A suspended (111)-oriented film, 3.11 nm in thickness, of cubic Ir (Fm-3m, cubic) (slab of 14 atomic layers, ordered N adlayer (7.8 atoms/nm²) on the top surface) was studied in r2SCAN meta-GGA (remark: the adsorbed layer is unstable against desorbing as molecules), where its density of states at the Fermi level (per atom of the conductor) equals 0.945 states/(eV atom).
Within DFT (PBEsol), Cu randomly substituted for Mo in cubic Mo (Im-3m, cubic) (6.0 for every 100 atomic sites of the perfect crystal) is found to have a density of states at the Fermi level of 0.62 states/(eV atom).
Within PBEsol on rescaled r2SCAN geometries, a suspended (100)-oriented film, 2.25 nm in thickness, of cubic HfN (Fm-3m, cubic) (number of atomic layers N = 10) is found to have a density of states at the Fermi level of 0.297 states/(eV atom).